| crystal | case | functional | remark | result |
|---|---|---|---|---|
| the reaction Me-amd* + HI* → HMe-amd* + I* on Rh(111) | HMe-amd: N,N'-dimethylacetamidine, Me-amd: N,N'-dimethylacetamidinate | rev-vdW-DF2 | - | I-H bond length in the transition state (breaking bond) 1.69 Å; d(N–H) at the transition state for the incipient bond 2.02 Å; modulus of the imaginary harmonic frequency of the transition structure on a rigid slab 277 cm-1; transition-state net Bader charge of the adsorbate -0.15 e; change in forward activation energy on including zero-point energy -0.02 eV |
| the reaction HI* + O* → OH* + I* on Si-terminated tetragonal WSi2(112) | - | rev-vdW-DF2 | the surface itself rearranges | I-H bond length in the transition state (breaking bond) 1.75 Å; d(H–O) at the transition state for the incipient bond 1.50 Å; modulus of the imaginary harmonic frequency of the transition structure on a rigid slab 74 cm-1; transition-state net Bader charge of the adsorbate -1.58 e; change in forward activation energy on including zero-point energy -0.01 eV |